compound & symmetry & case & method & remark & result \\
\hline
GaAlBN$_{3}$ & Cc, no. 9 & neutral Al monovacancy (VAl), 36-atom host supercell & PBEsol+D3 & - & net magnetic moment of the simulation cell (spin only) 2.958 μB; maximum spin magnetic moment on a single atom 0.264 μB \\
Ag-Al-Sn compound Ag$_{21}$Al$_{2}$Sn & Immm, no. 71 & - & MACE-MPA-0 (machine-learned potential) & - & atomic volume 18.0 Å³/atom \\
MgRuAs & P-62m & - & HSE & doubtful: it includes the strain energy of another functional's geometry & E$_{form}$ -0.52 eV per atom \\
Ta-Mo compound Ta$_{3}$Mo & Immm, no. 71 & (0 1 0) slab, d$_{slab}$ = 4.6 Å & TASK & - & D(E) averaged from about 0.2 eV below to about 0.2 eV above E$_{F}$ 1.222 states/eV per atom \\
hafnium zirconium nitride (Hf$_{3}$Zr$_{5}$N$_{8}$) & R$\bar{3}$m, no. 166 & Bi on the Zr site (BiZr) (site 3 of 3), 1 out of 10 & r²SCAN+SOC & doubtful: it includes the strain energy of another functional's geometry & ΔE$_{sub}$ 8.13 eV \\
BaCaNi2Si2 & P4mm & Lu substituting for Ba, 1 in 4 & r²SCAN+SOC & - & ΔE$_{sub}$ -0.23 eV \\
Zr-Ni-Al compound ZrNi$_{5}$Al$_{4}$ & P4/mmm, no. 123 & (1 1 0) slab, d$_{slab}$ = 6.1 Å & r²SCAN & - & surface energy σ 1.67 J/m² \\
Zn4As5P3 & P1 & - & LDA & - & hole effective mass (harmonic mean over directions) 0.723 m0 \\
beta-BaV$_{2}$P$_{4}$O$_{14}$ & - & S on the O site ($\mathrm{S_{O}}$) (site 5 of 7), 1 out of 28 & LDA & doubtful: it includes the strain energy of another functional's geometry & ΔE$_{sub}$ 3.61 eV \\
ScGeSe$_{3}$ & Cmc2$_{1}$, no. 36 & sheet, 2 ML & LDA (VWN) & - & D(E) averaged from about 0.2 eV below to about 0.2 eV above E$_{F}$ 0.276 states/eV per atom \\
Ti-Ir compound TiIr$_{2}$ & C2/m, no. 12 & Pt on the Ir site (PtIr) (next to 7 Ir and 5 Ti), 1 out of 24 & GGA-PBEsol & - & D(E) averaged from about 0.4 eV below to about 0.4 eV above E$_{F}$ 0.606 states/eV per atom \\
SnGe3Se3Te & R3m & - & GGA-PBEsol & doubtful: the gap is so narrow that the bands may be inverted & average electron effective mass 0.12 m0 \\
magnesium mercury zinc sulfide (Mg$_{2}$HgZnS$_{4}$) & P3m1, no. 156 & (11$\bar{2}$0) slab, d$_{slab}$ = 8.0 Å & PBEsol+D3(BJ) & doubtful: it includes the strain energy of another functional's geometry & surface energy σ 0.71 J/m² \\
lanthanum lead carbide (La$_{3}$PbC) & R$\bar{3}$m, no. 166 & Al on the Pb site (AlPb), 1 out of 7 & PET-MAD-S 1.6 (machine-learned potential) & - & ΔE$_{sub}$ 1.19 eV \\
Ca-Cu-Ni compound Ca$_{4}$CuNi & Pmn2$_{1}$, no. 31 & - & r²SCAN & - & D(E) averaged from about 0.4 eV below to about 0.4 eV above E$_{F}$ 0.707 states/eV per atom; mixing energy relative to Ca$_{2}$Ni and Ca$_{2}$Cu in the Pnma structure -0.507 meV/atom \\
Ta11NbCr4 & Pm-3m & - & r²SCAN & - & E$_{form}$ 0.17 eV per atom \\
gunningite (H$_{2}$ZnSO$_{5}$) & - & neutral Zn antisite on the S site (ZnS), 36-atom host supercell & optB88-vdW & - & net magnetic moment of the simulation cell (spin only) 4 μB; maximum spin magnetic moment on a single atom 0.891 μB \\
Ga$_{3}$Al$_{3}$PAs$_{5}$ & Pmm2, no. 25 & Zn on the Ga site (ZnGa) (next to 3 As and 1 P), 1 out of 6 & PET-OMat-S (machine-learned potential) & - & ΔE$_{sub}$ 0.59 eV \\
Mg2TiAu3 & P4/mmm & (101) surface, 9.1 Å film & r²SCAN+D3(BJ)-ATM & - & D(E) averaged from about 0.2 eV below to about 0.2 eV above E$_{F}$ 0.508 states/eV per atom; maximum spin magnetic moment on a single atom 1.005 μB \\
Cs2ZnSnSe4 & I-42m & - & PET-OMat-S (machine-learned potential) & - & atomic volume 34.1 Å³/atom \\
lead hafnium oxide (PbHfO$_{3}$) & P2$_{1}$/m, no. 11 & (0 1 0) slab, d$_{slab}$ = 10.3 Å & LDA & doubtful: it includes the strain energy of another functional's geometry & surface energy σ 0.99 J/m² \\
La$_{4}$Cu$_{8}$As$_{5}$P & C2, no. 5 & - & r²SCAN & doubtful: the cells may differ in a second way, such as a distortion that only some of them made, so their differences needn't come from the stated change & D(E) averaged from about 0.4 eV below to about 0.4 eV above E$_{F}$ 0.415 states/eV per atom; mixing energy relative to La$_{2}$Cu$_{4}$P$_{3}$ and La$_{2}$Cu$_{4}$As$_{3}$ in the I$\bar{4}$m2 structure 1.249 meV/atom \\
Ti2GaN & P63/mmc & Ta substituting for Ti, 1 in 16 & PET-MAD-S 1.6 (machine-learned potential) & - & ΔE$_{sub}$ 1.15 eV \\
La3AlO & Cmcm & Y substituting for La (15-fold site), 1 in 18 & TM & - & D(E) averaged from about 0.4 eV below to about 0.4 eV above E$_{F}$ 0.835 states/eV per atom \\